{"compound": "WY₆O₁₂", "space_group": "No. 148", "expt.": "formation enthalpy = -6694 kJ/mol", "method": "r²SCAN", "E_form [eV/atom]": -3.63}
{"compound": "PdCoTl₂F₆", "space_group": "No. 123", "method": "r2SCAN+U", "volume [Å³ per atom]": 15.0}